With DFT-r2SCAN, we obtain for the Mg impurity in the coherent twin boundary (Σ3 [1-10](111) symmetric tilt) of FCC Ir (substituted for Ir, areal solute concentration 1.3 atoms/nm²) a shortest Mg–Ir interatomic distance of 2.73 Å, a Bader charge of the Mg solute of 1.64 e and a normal expansion relative to the clean grain boundary of 0.00 Å.